[DFT-LDA] monoclinic ordered Ta0.5Nb0.5Cl4 [C2]: effective mass of electrons = 2.08 m_0
[r2SCAN+D3(BJ)] TiCl4 [C2/c] (remark: doubtful): effective mass of electrons = 5.26 m_0
[DFT (PBE)] monoclinic ordered Ga0.25Al0.75P0.25Sb0.5As0.25 [Pm] (remark: doubtful: the gap is so narrow that the bands may be inverted): effective mass of electrons = 0.11 m_0
[r2SCAN meta-GGA] rhombohedral PbSc2SnO6 [R3]: effective mass of electrons = 0.77 m_0
[DFT (PBEsol)] monoclinic ordered Sn0.25Ge0.25Si0.5O2 [Pm]: effective mass of electrons = 0.33 m_0
[DFT (PBE)] triclinic Cs2Na2SiO4 [P-1]: effective mass of electrons = 0.42 m_0
[PBEsol+D3(BJ)] 2H-SnS2 [P-3m1]: effective mass of electrons = 0.37 m_0
[DFT (PBE)] ordered MoSe0.25S0.75Te, 2D sheet: effective mass of electrons = 0.73 m_0
[DFT (PBEsol)] tetragonal Ba2ZrPbO6 [P4/mmm]: effective mass of electrons = 0.20 m_0
[DFT (PBE)] cubic ordered ZnTe0.25Se0.75 [P-43m]: effective mass of electrons = 0.08 m_0
[r2SCAN+D4] rhombohedral BiSbSTe2 [R3m]: effective mass of electrons = 0.39 m_0
[r2SCAN meta-GGA] hexagonal boron phosphide [P63/mmc], 2D sheet, 3-layer-thick film: effective mass of electrons = 0.07 m_0
[DFT (PBE)] monoclinic ordered Sn0.5Ge0.25Si0.25O2 [C2]: effective mass of electrons = 0.52 m_0
[r2SCAN meta-GGA] monoclinic InAlO3 [C2/m]: effective mass of electrons = 0.31 m_0
[r2SCAN meta-GGA] O1-nickel dioxide, 2D sheet, 1 monolayer: effective mass of electrons = 1.00 m_0
[PBE+rVV10L] rhombohedral tungsten disulfide, 2D sheet, 1 monolayer: effective mass of electrons = 0.30 m_0
[optB88-vdW] beta-zirconium nitride chloride, 2D sheet, 1 monolayer: effective mass of electrons = 0.57 m_0
[DFT (PBEsol)] triclinic ScInGeSiO7 [P1]: effective mass of electrons = 0.43 m_0
[DFT (PBEsol)] ScInN2 [C2/m]: effective mass of electrons = 0.44 m_0
[GLLB-SC] MoSeTe [P-3m1]: effective mass of electrons = 0.60 m_0
[r2SCAN meta-GGA] monoclinic In2AlAs3 [Pm]: effective mass of electrons = 0.06 m_0
[r2SCAN meta-GGA] Al4PAs2Sb [R3m]: effective mass of electrons = 0.33 m_0
[DFT (PBE)] rhombohedral Li2NbBiO6 [R-3]: effective mass of electrons = 0.75 m_0
[r2SCAN meta-GGA] Na2AlInSi4O12 [C2]: effective mass of electrons = 0.45 m_0
[DFT (PBE)] beta-Y2Si2O7 [C2/m]: effective mass of electrons = 0.53 m_0
[DFT (PBE)] BiScSb2Se2Te4 [Pm]: effective mass of electrons = 0.41 m_0
[r2SCAN meta-GGA] orthorhombic ordered Mg0.75Zn0.25Te0.25Se0.75 [Imma]: effective mass of electrons = 0.65 m_0
[PBE+D3(BJ)] monoclinic ordered Hf0.5Ti0.5S2 [P2/m], 2D sheet, 1 monolayer: effective mass of electrons = 0.38 m_0
[DFT (PBE)] Tl2Ti2AsPSe10 [Cm] (remark: doubtful): effective mass of electrons = 1.04 m_0
[r2SCAN meta-GGA] monoclinic ordered BiSeI0.75Br0.25 [Pm]: effective mass of electrons = 0.36 m_0
[DFT (PBE)] rhombohedral ScIn3O6 [R3]: effective mass of electrons = 0.26 m_0
[DFT (PBE)] orthorhombic ordered CdZnSn0.5Ge0.5O4 [Pmm2]: effective mass of electrons = 0.16 m_0